A (10-10)-oriented surface of LaScNiP2 [P63mc] (3.5 Å slab) was studied in DFT (PBEsol), where its IP equals 2.83 eV.
SrNiSi3 [I4mm] was studied in DFT (PBEsol), where its D(E) averaged from about 0.4 eV below to about 0.4 eV above EF equals 0.317 states/eV per atom.
A (0001)-oriented surface of Ba2Sr7 [P-3m1] (12.3 Å slab) was studied in r2SCAN+D3(BJ)+SOC, where its workfunction equals 2.54 eV.
Within vdW-DF2, Bi substituting for Te (3-fold site) in RuFeTe4 [P2/m] (1 in 16) is found to have an energy of substitution of 0.66 eV.
Within DFT (PBEsol), a substitutional Ru impurity at the Fe site (site 1 of 3) in Fe5Ga3 [Cmmm] (x_Ru = 10%) is found to have a D(E) averaged from about 0.4 eV below to about 0.4 eV above EF of 0.845 states/eV per atom, a spin polarisation near the Fermi level of -55.79 %, a net magnetic moment of the simulation cell (spin only) of 18.83 μB and a maximum spin magnetic moment on a single atom of 2.158 μB.
Within vdW-DF-cx, a (001)-oriented surface of Ti4Pd4Zn [I4/mmm] (7.6 Å slab) is found to have a computed VBM–CBM gap of 0.00 eV.
Within r2SCAN meta-GGA, AlGa3Ge2O10 [Cm] is found to have a formation enthalpy of -2.16 eV/atom.
Within r2SCAN meta-GGA, MoMn2Al [P4/mmm] (remark: doubtful) is found to have a computed VBM–CBM gap of 0.00 eV.
A substitutional Al impurity at the Sn site in Pd9NiSn2 [P4/mmm] (1-in-4 replacement) was studied in HSE06 hybrid DFT (remark: doubtful: the cells may be in different spin or electronic states, so their differences needn't come from the stated change), where its net magnetic moment of the simulation cell (spin only) equals 4.302 μB.
A neutral Si vacancy (site 1 of 8) in Zr2Ti5NiSi8 [Pm] (supercell size: 32 atoms) was studied in HISS, where its D(E) averaged from about 0.4 eV below to about 0.4 eV above EF equals 0.376 states/eV per atom.
Within HSE06 hybrid DFT, a (11-20)-oriented surface of ordered In0.4Al0.6P0.8Sb0.2 [R3m] (8.2 Å slab) is found to have a computed VBM–CBM gap of 1.65 eV.
Within DFT (PBEsol), the (101) surface of θ-Al2Cu [I4/mcm] (9.4 Å film) is found to have a D(E) averaged from about 0.2 eV below to about 0.2 eV above EF of 0.414 states/eV per atom.
Within vdW-DF2, Si substituting for P in Rb2Mg3GeP4 [C222] (1 in 16) (remark: doubtful: it includes the strain energy of another functional's geometry) is found to have an energy of substitution of 2.18 eV.
Within MACE-MPA-0 (machine-learned potential), ScMo2AlIn3 [Fmm2] is found to have an arithmetic mean of the Voigt and Reuss shear moduli of 48.07 GPa, a Young's modulus (Voigt–Reuss–Hill average) of 127.3 GPa, a maximum zone-centre vibrational frequency of the computational cell of 232.8 1/cm, a mixing enthalpy with respect to I4/mmm ScMo2Al4 and I4/mmm ScMo2In4 of 11.20 meV atom⁻¹, a ν (Hill average) of 0.324 and a polycrystalline longitudinal sound velocity of 4.971 km/s.
Within rMS-RPBEl, a (110)-oriented surface of Ta2Ru3 [I4/mmm] (4.5 Å slab) is found to have a workfunction of 4.30 eV.
BaPt4B4 [I4/m] was studied in PET-OMat-S (machine-learned potential), where its formation enthalpy equals -0.39 eV/atom.